Calculated properties

Q: What does r2SCAN+rVV10 give for Li2BiSbTe4 (space group #10)?
A: The distance between the nearest lithium and tellurium atoms is 2.99 Å, the distance between the nearest antimony and tellurium atoms is 3.08 Å and the distance between the nearest bismuth and tellurium atoms is 3.12 Å.

Task: estimate the r²SCAN result for TiGa2Al (space group #139).
Answer: distance between nearest gallium atoms 2.68 Å and distance between the nearest titanium and aluminum atoms 2.68 Å

Task: estimate the r²SCAN result for ScHfAu6 (space group #12).
Answer: distance between nearest gold atoms 2.89 Å, distance between the nearest hafnium and gold atoms 2.89 Å and distance between the nearest scandium and gold atoms 2.90 Å

Task: estimate the r2SCAN+U result for CuNiAuO4 (space group #74).
Answer: distance between the nearest copper and oxygen atoms 2.01 Å, distance between the nearest gold and oxygen atoms 2.02 Å and distance between the nearest nickel and oxygen atoms 2.03 Å

Q: What does r²SCAN give for Pd5InSe (space group #123)?
A: The distance between the nearest palladium and selenium atoms is 2.56 Å, the distance between the nearest palladium and indium atoms is 2.82 Å and the distance between nearest palladium atoms is 2.82 Å.

Task: estimate the r²SCAN result for CuAg2Zn6 (space group #15).
Answer: distance between the nearest copper and zinc atoms 2.47 Å, distance between nearest zinc atoms 2.55 Å and distance between the nearest silver and zinc atoms 2.64 Å

Task: estimate the r²SCAN result for Sc2ZrPt9 (space group #123).
Answer: distance between the nearest scandium and platinum atoms 2.80 Å, distance between nearest platinum atoms 2.82 Å and distance between the nearest zirconium and platinum atoms 2.82 Å

Q: What does r²SCAN give for V2Ni3 (space group #63)?
A: The distance between the nearest vanadium and nickel atoms is 2.44 Å.

Q: What does r²SCAN give for Fe3B (space group P42/n)?
A: The distance between the nearest iron and boron atoms is 2.12 Å.

Task: estimate the r²SCAN result for Nb6Mo (space group #12).
Answer: distance between the nearest niobium and molybdenum atoms 2.78 Å and distance between nearest niobium atoms 2.81 Å

Q: What does r2SCAN+rVV10 give for LaPuH2I4 (space group P-6m2)?
A: The distance between the nearest lanthanum and hydrogen atoms is 2.39 Å, the distance between the nearest plutonium and hydrogen atoms is 2.39 Å, the distance between the nearest plutonium and iodine atoms is 3.20 Å and the distance between the nearest lanthanum and iodine atoms is 3.26 Å.

Q: What does r²SCAN give for La11Mg9Ni4 (space group #65)?
A: The distance between the nearest lanthanum and nickel atoms is 2.84 Å, the distance between the nearest magnesium and nickel atoms is 3.11 Å and the distance between the nearest lanthanum and magnesium atoms is 3.33 Å.

Task: estimate the r2SCAN+rVV10 result for NaHgNpCl6 (space group #149).
Answer: distance between the nearest neptunium and chlorine atoms 2.64 Å, distance between the nearest sodium and chlorine atoms 2.76 Å and distance between the nearest mercury and chlorine atoms 2.87 Å

Task: estimate the r²SCAN result for Co3Pd5 (space group Cmmm).
Answer: distance between the nearest cobalt and palladium atoms 2.59 Å

Q: What does r²SCAN give for Rb2AgCdF6 (space group #139)?
A: The distance between the nearest silver and fluorine atoms is 2.10 Å, the distance between the nearest cadmium and fluorine atoms is 2.15 Å and the distance between the nearest rubidium and fluorine atoms is 3.06 Å.

Q: What does r2SCAN+rVV10 give for KMgZnBr5 (space group #15)?
A: The distance between the nearest zinc and bromine atoms is 2.40 Å, the distance between the nearest magnesium and bromine atoms is 2.56 Å and the distance between the nearest potassium and bromine atoms is 3.22 Å.

Q: What does r2SCAN+rVV10 give for Cs2KGaSb2 (space group #72)?
A: The distance between the nearest gallium and antimony atoms is 2.76 Å, the distance between the nearest potassium and antimony atoms is 3.45 Å and the distance between the nearest cesium and antimony atoms is 3.70 Å.

Q: What does r²SCAN give for Sc2NiRh (space group P4/mmm)?
A: The distance between the nearest scandium and nickel atoms is 2.74 Å and the distance between the nearest scandium and rhodium atoms is 2.77 Å.

Q: What does r2SCAN+U give for CuMgMn3O8 (space group #8)?
A: The distance between the nearest manganese and oxygen atoms is 1.84 Å, the distance between the nearest magnesium and oxygen atoms is 1.93 Å and the distance between the nearest copper and oxygen atoms is 1.97 Å.

Q: What does r2SCAN+rVV10 give for Y5BTe2 (space group Pbam)?
A: The distance between the nearest yttrium and boron atoms is 2.57 Å and the distance between the nearest yttrium and tellurium atoms is 3.13 Å.

Q: What does r²SCAN give for PdPtF5 (space group #15)?
A: The distance between the nearest platinum and fluorine atoms is 1.95 Å and the distance between the nearest palladium and fluorine atoms is 2.02 Å.

Task: estimate the r2SCAN+U+rVV10 result for MgTiI4 (space group P2/m).
Answer: distance between the nearest magnesium and iodine atoms 2.92 Å and distance between the nearest titanium and iodine atoms 2.93 Å

Task: estimate the r2SCAN+U result for Rb2UBr6 (space group P21/c).
Answer: distance between the nearest uranium and bromine atoms 2.78 Å and distance between the nearest rubidium and bromine atoms 3.48 Å

Task: estimate the r²SCAN result for Sc3Ni7Zn2 (space group #166).
Answer: distance between nearest nickel atoms 2.37 Å, distance between the nearest nickel and zinc atoms 2.42 Å, distance between the nearest scandium and nickel atoms 2.76 Å and distance between the nearest scandium and zinc atoms 2.83 Å

Q: What does r²SCAN give for TlNpO3 (space group #127)?
A: The distance between the nearest neptunium and oxygen atoms is 2.00 Å and the distance between the nearest thallium and oxygen atoms is 3.07 Å.

Q: What does r²SCAN give for LaNbRh2Sb2 (space group #31)?
A: The distance between the nearest niobium and rhodium atoms is 2.43 Å, the distance between the nearest rhodium and antimony atoms is 2.63 Å and the distance between the nearest lanthanum and rhodium atoms is 2.93 Å.

Q: What does r²SCAN give for Mg2Ni4Si3 (space group Cmce)?
A: The distance between the nearest nickel and silicon atoms is 2.30 Å and the distance between the nearest magnesium and nickel atoms is 2.68 Å.

Task: estimate the r2SCAN+U result for La2ZnNiO6 (space group R-3).
Answer: distance between the nearest nickel and oxygen atoms 1.88 Å, distance between the nearest zinc and oxygen atoms 2.03 Å and distance between the nearest lanthanum and oxygen atoms 2.44 Å

Q: What does r2SCAN+rVV10 give for In6BrCl5 (space group #12)?
A: The distance between the nearest indium and chlorine atoms is 2.91 Å and the distance between the nearest indium and bromine atoms is 3.09 Å.

Task: estimate the r²SCAN result for AgIn2SbO6 (space group #146).
Answer: distance between the nearest antimony and oxygen atoms 1.99 Å, distance between the nearest indium and oxygen atoms 2.12 Å and distance between the nearest silver and oxygen atoms 2.27 Å

Task: estimate the r2SCAN+rVV10 result for K2HgPaI6 (space group #146).
Answer: distance between the nearest protactinium and iodine atoms 3.03 Å, distance between the nearest potassium and iodine atoms 3.44 Å and distance between the nearest potassium and mercury atoms 3.73 Å

Task: estimate the r2SCAN+rVV10 result for NaAcOBr2 (space group P4/nmm).
Answer: distance between the nearest actinium and oxygen atoms 2.47 Å and distance between the nearest sodium and bromine atoms 2.87 Å